Computed values

the aqueous half-reaction [Ru(C10H12N2O8)(H2O)]⁻ + e⁻ ⇌ [Ru(C10H12N2O8)(H2O)]²⁻, ligand, in any protonation state: ethylenediaminetetraacetate; LC-ωPBE-D3(BJ)/SMD//B3LYP-D4 with no outer waters and a literature proton hydration energy (remark: the same calculation in ωB97M-V/SMD missed its lab check; the method's mean absolute error on like measurements is 0.44 V); standard reduction potential vs SHE: -0.45 V
the aqueous half-reaction [WO2Cl(OH)(H2O)2] + H⁺ + e⁻ ⇌ [WOCl(OH)2(H2O)2]; PBE0-D3(BJ)/SMD//B3LYP-D4 with no outer waters (remark: the same calculation in ωB97M-V/SMD missed its lab check; the method's mean absolute error on like measurements is 0.38 V); standard reduction potential vs SHE: -0.30 V
half-cell reaction [Mn(NH3)5(H2O)]³⁺(aq) + e⁻ ⇌ [Mn(NH3)5(H2O)]²⁺(aq); ωB97M-V/C-PCM//B3LYP-D4 with no outer waters and a literature proton hydration energy (remark: the same calculation in ωB97M-V/SMD missed its lab check); standard reduction potential vs SHE: 1.56 V
the aqueous half-reaction [WO2Cl2(OH)(H2O)]⁻ + H⁺ + e⁻ ⇌ [WOCl2(OH)2(H2O)]⁻; ωB97M-V/C-PCM//B3LYP-D4 with no outer waters (remark: the same calculation in ωB97M-V/SMD missed its lab check); standard reduction potential vs SHE: -0.09 V
the aqueous half-reaction [Ce(C2O4)(H2O)6]²⁺ + H2O + e⁻ ⇌ [Ce(C2O4)(H2O)7]⁺, ligand, in any protonation state: oxalate; ωB97M-V/SMD//B3LYP-D4 with no outer waters and a literature proton hydration energy (remark: this method missed its lab check; the method's mean absolute error on like measurements is 0.49 V); standard reduction potential vs SHE: 2.18 V
half-cell reaction [V(NH3)(H2O)5]³⁺(aq) + e⁻ ⇌ [V(NH3)(H2O)5]²⁺(aq); r2SCAN-D4/SMD//B3LYP-D4 with no outer waters and a literature proton hydration energy (remark: the same calculation in ωB97M-V/SMD missed its lab check; the method's mean absolute error on like measurements is 0.26 V); standard reduction potential vs SHE: 0.30 V
aqueous half-reaction [WOF(OH)2(H2O)2] + H⁺ + e⁻ ⇌ [WF(OH)3(H2O)2]; PBE0-D3(BJ)/SMD//B3LYP-D4 with no outer waters (remark: the same calculation in ωB97M-V/SMD missed its lab check; the method's mean absolute error on like measurements is 0.38 V); standard reduction potential vs SHE: -0.93 V
one-electron reduction of aqueous [WOF2(OH)(H2O)2] to [WF2(OH)3(H2O)]⁻; PBE0-D3(BJ)/SMD//B3LYP-D4 with no outer waters and a literature proton hydration energy (remark: the same calculation in ωB97M-V/SMD missed its lab check; the method's mean absolute error on like measurements is 0.38 V); standard reduction potential vs SHE: -1.17 V